Calculated properties

ZrVGe [I4/mmm] by DFT (r2SCAN) -> ΔEf -0.76 eV atom⁻¹
TaNiSi [Pnma] by DFT (r2SCAN) -> ΔEf -0.71 eV atom⁻¹
Ir₂ZnSi [P4/mmm] by DFT (r2SCAN) -> ΔEf -0.49 eV atom⁻¹
Zr₅VC₃ [C2/m] by DFT (r2SCAN) -> ΔEf -0.57 eV atom⁻¹
LaYN₂ [P4/mmm] by DFT (r2SCAN) -> ΔEf -1.64 eV atom⁻¹
Ti4ZnN2 [R-3m] by DFT (r2SCAN) -> ΔEf -1.26 eV atom⁻¹
Ta₄GaSi [I422] by DFT (r2SCAN) -> ΔEf -0.45 eV atom⁻¹
CaCd₂ [Imma] by DFT (r2SCAN) -> ΔEf -0.37 eV atom⁻¹